| crystal | space group | case | theory | remark | calculated band gap [eV] | expt. |
|---|---|---|---|---|---|---|
| Pt2Ge | P63/mmc | - | HSE06 | - | 0.00 | - |
| Ti5Al2C3 MAX phase | - | +2% strain along [11-20], no Poisson relaxation | vdW-DF-cx | - | 0.00 | - |
| Zr4C2SbS | P-6m2 | - | vdW-DF | - | 0.00 | - |
| VNO2F6 | Cmmm | at 0.5 GPa | DD-r2SCANH | - | 7.72 | - |
| Mg2Pb5S5Se2 | Cm | - | HSE06 | - | 1.09 | - |
| Mg2RuFeO6 | R3 | R3 order with 54% unlike pairs | HSE06 | doubtful | 2.23 | - |
| Se | C2221 | -3% strain along [010], no Poisson relaxation | GW (G0W0@r2SCAN) | - | 1.43 | unstrained Se (grey (trigonal), P3121): band gap = 1.8 eV |
| WMoSSe3 | Pm | [010] axis strained uniaxially by +0.8% | LDA | - | 0.84 | - |
| AgAu3Ga4O8 | R-3m | same cell size and shape as AgAu3In4O8 | evGW@r2SCAN | - | 1.25 | - |
| NiCuPTe2 | Cmc21 | same cell size and shape as PtCuPTe2 | PBEsol | - | 0.00 | - |
| SnPtS4 | P3m1 | -1% biaxial strain in the (0001) plane | B3LYP | - | 1.92 | - |
| Ba2AuCuAs2 | P-6m2 | - | HSE03 | - | 0.00 | - |
| Sc3CoAg2 | P4/mmm | under biaxial strain of +1.5% in the (001) plane | PBEsol+SOC | - | 0.00 | - |
| ordered Ta1.5Nb0.5O5 | P1 | - | LDA | - | 2.72 | - |
| La8Bi2Te4SeS | C2/m | - | optB88-vdW | - | 0.00 | - |
| Nb2PtPd3 | Pmm2 | under biaxial strain of -0.75% in the (100) plane | PBEsol | - | 0.00 | - |